Simulation summary

gaseous C6F12O, name: perfluoro(2-methyl-3-pentanone) | ωB97M-V//ωB97X-D3(BJ) | energy of the relaxed cation relative to the cation at the neutral geometry: -0.48 eV | ΔE for anion relaxation from the neutral equilibrium structure: -0.65 eV
gaseous dmae, name: 2-dimethylaminoethoxyl radical | ωB97M-V//ωB97X-D3(BJ) | cation relaxation energy (E_rearranged − E_neutral geometry): -3.51 eV | ΔE for anion relaxation from the neutral equilibrium structure: -0.18 eV
gaseous SiMe3(CH2tBu), name: trimethyl(neopentyl)silane | ωB97M-V//ωB97X-D3(BJ) | energy of the relaxed cation relative to the cation at the neutral geometry: -0.95 eV
gaseous GaCl3(PMe3), name: trichloro(trimethylphosphine)gallium | ωB97M-V//ωB97X-D3(BJ) | energy of the relaxed cation relative to the cation at the neutral geometry: -0.80 eV
gaseous AsEt3, name: triethylarsine | ωB97M-V//ωB97X-D3(BJ) | energy of the relaxed cation relative to the cation at the neutral geometry: -0.66 eV
gaseous GaF3(OMe2), name: (dimethyl ether)trifluorogallium | ωB97M-V//ωB97X-D3(BJ) | negative of the cation's reorganisation energy from the neutral geometry (cation fragments into a loose complex): -1.43 eV
gaseous MgBr, name: magnesium monobromide | ωB97M-V//ωB97X-D3(BJ) | energy of the relaxed cation relative to the cation at the neutral geometry: -0.07 eV | ΔE for anion relaxation from the neutral equilibrium structure: -0.15 eV
gaseous BiF4, name: bismuth tetrafluoride | ωB97M-V//ωB97X-D3(BJ) | energy of the relaxed cation relative to the cation at the neutral geometry: -0.49 eV | ΔE for anion relaxation from the neutral equilibrium structure: -0.78 eV
gaseous Mn(iPr-amd), name: (N,N'-diisopropylacetamidinato)manganese | ωB97M-V//ωB97X-D3(BJ) | energy of the relaxed cation relative to the cation at the neutral geometry: -0.25 eV | ΔE for anion relaxation from the neutral equilibrium structure: -0.10 eV
gaseous SiMe3(NEtMe), name: (ethylmethylamino)trimethylsilane | ωB97M-V//ωB97X-D3(BJ) | energy of the relaxed cation relative to the cation at the neutral geometry: -0.46 eV
gaseous TaCl4(OSiMe3), name: tetrachloro(trimethylsiloxo)tantalum | ωB97M-V//ωB97X-D3(BJ) | negative of the cation's reorganisation energy from the neutral geometry (cation fragments into a loose complex): -1.29 eV | ΔE for anion relaxation from the neutral equilibrium structure: -0.33 eV
gaseous HfMeF, name: fluoro(methyl)hafnium | ωB97M-V//ωB97X-D3(BJ) (remark: the spin-orbit correction may lower a closed shell slightly too much) | energy of the relaxed cation relative to the cation at the neutral geometry: -0.21 eV | ΔE for anion relaxation from the neutral equilibrium structure: -0.07 eV
gaseous CdH, name: cadmium monohydride | ωB97M-V//ωB97X-D3(BJ) | energy of the relaxed cation relative to the cation at the neutral geometry: -0.06 eV | ΔE for anion relaxation from the neutral equilibrium structure: -0.09 eV
gaseous SnCl2(OMe2), name: dichloro(dimethyl ether)tin | ωB97M-V//ωB97X-D3(BJ) | energy of the relaxed cation relative to the cation at the neutral geometry: -0.53 eV
gaseous In(NCO)2, name: bis(isocyanato)indium | ωB97M-V//ωB97X-D3(BJ) | energy of the relaxed cation relative to the cation at the neutral geometry: -1.04 eV | ΔE for anion relaxation from the neutral equilibrium structure: -0.64 eV
gaseous In(SiCl3)Cl2, name: dichloro(trichlorosilyl)indium | ωB97M-V//ωB97X-D3(BJ) | energy of the relaxed cation relative to the cation at the neutral geometry: -0.79 eV | ΔE for anion relaxation from the neutral equilibrium structure: -1.33 eV